At the TASK level, an O vacancy with added 2 H near the interface of SiO2 on Si(001) (model 3) (0.3 Å into the Si from interface 1) (remark: one site in one model; shallow levels aren't counted) shows a stable charge across the gap of Si of 0.00 e.
According to r²SCAN, Si_3≡Si• + H near the HfSiO₄/Si(001) interface (0.7 Å beneath the top (001) surface of Si in contact with HfSiO₄, interface 1) (remark: one site in one model; shallow levels aren't counted; a lower structure may be missing) has a stable charge across the gap of Si of 0.00 e.
According to r²SCAN, Ti on Si's site near the interface of Si4O5N2 on Si(001) (1.5 Å into the amorphous Si4O5N2 from interface 2, at a site bonded to 1 N + 3 O) (remark: one site in one model; shallow levels aren't counted) has a stable charge across the gap of Si of 0.00 e.
At the r²SCAN level, an N dangling bond (backed by two Si) with added F near the interface of Si2N2O on Si(001) (4.6 Å into the amorphous Si2N2O from interface 1) (remark: one site in one model; shallow levels aren't counted; a lower structure may be missing) shows a stable charge across the gap of Si of 0.00 e.
According to TASK, the nitrogen vacancy with added chlorine near the interface between Si₃N₄ and (001) silicon (distance from interface 1 into the Si: 0.1 Å) (remark: one site in one model; shallow levels aren't counted; the defect moves or rebonds away from this site; includes a wider rearrangement of the stack) has a stable charge across the gap of Si of 0.00 e.
At the HSE06 level, near-interface O interstitial in HfO₂/Si(001) (0.5 Å into the amorphous HfO2 from interface 1, the upper (001) face of Si against HfO2, bonded to 1 Hf + 2 Si at charge 0, bonded to 1 Hf + 1 Si at charge -2) (remark: one site in one model; shallow levels aren't counted; the defect moves or rebonds away from this site) shows a stable charge across the gap of Si of 0.00 e.
According to TASK, Hf on Si's site near the interface of Hf0.5Zr0.5O2/SiO2 on Si(001) (1.5 Å into the amorphous SiO2 from interface 2, the first interface of SiO2 with Hf0.5Zr0.5O2, at a site bonded to 4 O) (remark: one site in one model; shallow levels aren't counted) has a stable charge across the gap of Si of 0.00 e.